Computed values

Compound & Case & Method & Remark & Result \\
\hline
a free-standing (001) film of 8 cation layers cut from polar orthorhombic (Pca21) Hf0.5Zr0.5O2 & polar axis c, Hf and Zr in alternate planes, bare, faces named by its polarization as cut & r²SCAN+rVV10 & not checked against measurements; the film left that phase as it relaxed, and what it became depends on the search & average M–O_4c bond length on the negative polar face 2.24 angstrom; mean Bader charge q$_B$ of oxygen with 4 cation neighbours at the negatively polarised face -1.37 e \\
second transition state for Si–O bond breaking in SiO$_2$ wet etching by aqueous F⁻ (cluster model Si(OH)$_2$F-OSiH$_3$) & 6 further explicit waters, etchant at 1 mol/L, associative path; at this point: Si-O breaks & B3LYP-D4/C-PCM & - & Si–O distance to the leaving group 2.622 angstrom; imaginary frequency magnitude 111 cm-1 \\
Ag in place of one Mo atom 4.6 Å below the Mo(100) surface & - & rev-vdW-DF2 & this method missed its lab check on pure metals & substitution energy E$_{sub}$ (Ag on the Mo site, elemental solid reference states) 2.00 eV \\
In on Hf's site near the interface of amorphous HfO2 on amorphous InGaZn4O7 & 2.6 Å into the amorphous HfO2 from interface 1, at a site bonded to 7 O & r²SCAN & one site in one model; a metastable level in HSE06; includes a wider rearrangement of the stack; the same calculation in HSE06 missed its lab check & thermodynamic transition level ε(0/-1) relative to the valence band maximum of amorphous InGaZn$_4$O$_7$ 0.52 eV \\